bare monoclinic HfO$_2$(001) substrate, ordered monolayer of the thiol C11H24OS (R-SH → RS* + H*, R = 11-hydroxyundecyl, H* on a surface anion), areal density 3.79 nm⁻², 1-molecule supercell by r2SCAN+rVV10 on rev-vdW-DF2 geometries (remark: not checked against measurements) → average reaction energy per adsorbate (uncoated surface and gas as reference, negative = favourable) -2.77 eV
4-layer stack of BN in Ab Ca Ac Ca stacking, stacking listed bottom to top, anions in uppercase by rev-vdW-DF2 (remark: not checked against measurements) → valence band edge referenced to the upper vacuum level -6.035 eV, E$_{CBM}$ − E$_{vac}$ (top side) -1.765 eV
unpassivated a-Al$_2$O$_3$ surface, reaction HfCl4 → HfCl3* + Cl* (dissociative adsorption), simulation cell of area 1.11 nm² by r2SCAN+rVV10 (remark: one patch of a glass that a learned potential made) → TS bond length of the new Hf-O bond 2.19 Å, TS bond length of the new Cl-Al bond 2.24 Å, saddle-point distance R(Hf···Cl) of the bond broken in the reaction 2.81 Å
reaction SiCl* + H* → HCl* + Si* on Si-terminated tetragonal MoSi2(112) precovered with 14.5 O per nm², A = 1.24 nm² by rev-vdW-DF2 (remark: this method missed its lab check on clean surfaces' barriers; the surface itself rearranges; the layer rearranges into a higher form than its reference, and a lower one may exist; the layer has a lower arrangement that the search missed; the barrier may be too high, as the path starts above the reactants' lowest state; may include a further rebuilding of the surface) → energy barrier measured from the isolated adsorbed reactants 3.58 eV, activation energy of the reverse reaction from the separately adsorbed products 0.98 eV
amorphous InGaZnO4 of low density (5.53 g/cm³), O atom (bonded to 2 In and 1 Zn at 1.95 to 2.21 Å), defect-free, quenched sample 7 by LAK on r2SCAN geometries (remark: such values missed their lab check; a learned potential made the glass) → ¹⁷O C_Q 3.83 MHz
AlN(0001) with 75% NH$_2$ and 25% NH$_3$ on the top-layer Al sites, Xe atom (no bond to the surface) of reacted XeF2 (split into Xe (with no bond to the surface), F (with no bond to the surface) and F (on Al)), θ = 1.00 nm⁻² by r2SCAN on r2SCAN+rVV10 geometries (remark: the slab has an unscreened polarization field; other products may be lower) → ground-state q$_{Bader}$(Xe) 0.01 e, Q$_{Bader}$ of Xe (final state, incl. core-hole charge) 0.97 e, increase in the adsorbate's Bader electron population with the core hole (an overestimate of the charge transfer) 0.06
reaction CO* → C* + O* on Ni/Si-terminated NiSi(111) precovered with 13.0 Si per nm², A = 1.16 nm² by optB88-vdW//rev-vdW-DF2 (remark: the same calculation in rev-vdW-DF2 missed its lab check on clean surfaces' barriers; the surface itself rearranges; the clean surface was searched harder than the layer) → ΔΔE_TS (covered − clean, each vs. gas phase) 0.25 eV
Si$_{0.5}$Ge$_{0.5}$(100)(2×1) with two F per dimer (one on each atom), etch step (*Ge)(*Si)SiF2 + HF(g) → (*Ge)SiF3 + *SiH (HF breaking the Si-Si back bond; once the site has reacted with 1 F2), at the Si that starts bonded to F at 1.59, F at 1.59, Si at 2.34 and Ge at 2.38 Å, whose 2.34 Å bond breaks, 1.22 nm² cell by HSE06-D3(BJ)//r2SCAN+rVV10 with a CCSD(T) cluster correction (remark: r2SCAN+rVV10 missed its lab check on barriers; one random arrangement of the alloy) → activation barrier relative to the adsorbed reactants 1.77 eV, ΔE$_{TS}$ vs. isolated reactants 1.40 eV, backward barrier 2.65 eV
low-density a-SiO$_2$, one Kr atom, bottleneck geometry for a single cell: centre to nearest atom of the empty glass 2.72 Å, ring composition 8 Si and 8 O, shortest guest–glass separation Kr···O 2.95 Å by r2SCAN on r2SCAN+rVV10 geometries (remark: not checked against measurements; the glass is a bond-switching model) → permeation barrier (highest point on the lowest-barrier path through the glass, relative to the free gas) 0.36 eV, migration barrier from the lowest-energy site to the highest saddle point on the most favorable path through the glass 0.48 eV
hydroxylated bixbyite In$_2$O$_3$(111) (3.4 bridging OH nm⁻²) after exchange of 0.6 OH nm⁻² for F, reaction OH(surface) + 1/2 F2(g) → F(surface) + 1/2 O2(g) + 1/2 H2(g), cell area 1.78 nm² by r2SCAN+rVV10 (remark: not checked against measurements) → average reaction energy from zero to this coverage -0.74 eV
GaSb (space group F-43m), intrinsic stacking fault (ISF) on (111), 3% out-of-plane compression, with work against the resulting constant stress counted in the energy by r²SCAN → excess volume per unit fault area, ΔV/A 0.05 Å, electron potential-energy step across the fault, towards the cation face -0.019 eV
aqueous [CaF(OH)(H2O)6], distorted square antiprismatic, singlet by ωB97M-V/SMD//B3LYP-D4 with no outer waters → energy of the highest occupied molecular orbital -10.058 eV, lowest unoccupied MO energy (orbital may be spatially diffuse) 0.486 eV, solvation energy ΔE$_{solv}$ in implicit solvent -180.3 kJ/mol, electric dipole moment (μ) 7.42 D
gas-phase reaction HfCpCl3 + Si(OH)3(Si(OH)3) → Hf(Si(OH)3)CpCl2 + SiCl(OH)3, second reactant: a molecular model of an oxygen vacancy, which is an Si-Si bond; surface modeled: silica by ωB97X-D3(BJ) (remark: another of the model's groups binds in the highest saddle, which may lie too low) → ΔS‡(298 K, 1 bar) relative to separated reactants on the singlet surface -251.1 J/(mol K), zero-point energy correction to the activation enthalpy from separated reactants (singlet pathway) 12.6 kJ/mol
Al(C2H5)Cp adsorbed on Al-terminated Al3Ta(110) by rev-vdW-DF2 → minimum adsorbate–surface Al–Ta distance 2.69 Å, minimum Al-Al bond length between adsorbate and surface 2.71 Å, minimum adsorbate–surface C–Al distance 2.53 Å, longest aluminum-carbon bond length in the adsorbate 2.53 Å, max. C-C bond length (adsorbate) 1.54 Å
bare Cu(111), reaction Hf(MeCp)2Me(OMe) → Hf(MeCp)2(OMe)* + Me* (Hf(MeCp)2Me(OMe) = methoxo(methyl)bis(methylcyclopentadienyl)hafnium) at a full inhibitor layer of 3-hexyne (bound by hexyne → C6H9* + ½ H2; 2.7 per nm²), 1.48 nm² cell, gas at 10 Pa by transition-state theory on r2SCAN+rVV10 (remark: not checked against measurements; an unconfirmed saddle; the inhibitors move aside, over an unknown barrier; with estimated vibrations) → activation energy of the reaction from the adsorbed state, from the local Arrhenius slope at 250 °C 2.80 eV, log10(ν / s⁻¹) of the reaction out of the adsorbed state at 250 °C 11.6, log10 k$_{fwd}$ (k$_{fwd}$ in s⁻¹, adsorbed reactant) at 250 °C -15.4, lg of the reactive collision probability at the surface at 250 °C -28.3
antipolar orthorhombic (Pbca) HfO2 with Al on 6.25% of the cation sites and compensating vacancies on 1.56% of the O sites, with the dopants filling adjacent cation planes in turn, normal to the polar phase's b axis, fully relaxed Hf$_{30}$Al$_2$O$_{63}$ supercell by r2SCAN+rVV10 (remark: not checked against measurements) → shortest pseudocubic lattice parameter 4.984 Å, b$_{pc}$ (a$_{pc}$ ≤ b$_{pc}$ ≤ c$_{pc}$) 5.020 Å, longest pseudocubic lattice constant 5.193 Å